Computed values

According to rev-vdW-DF2, SiH3N(CH3)2_ad on the Si termination of tetragonal MoSi2(112) already bearing F adatoms at an areal density of 14.5 nm⁻² (in-plane cell area 1.24 nm²) (remark: the surface itself rearranges; the layer has a lower arrangement that the search missed; may include a further rebuilding of the surface) has a shortest H–Si bond length between adsorbate and surface of 1.79 Å, a carbon–nitrogen bond length in the adsorbate of 1.46 Å, a nitrogen–silicon bond length in the adsorbate of 1.69 Å and a d_max(Si-H) within the adsorbate of 1.67 Å.

According to rev-vdW-DF2, atomic H adsorbed on Ni/Si-terminated NiSi(111) precovered with 1.3 iPr-amd per nm² (1.54 nm² cell, iPr-amd: N,N'-diisopropylacetamidinate) has a shortest H–Si bond length between adsorbate and surface of 1.51 Å.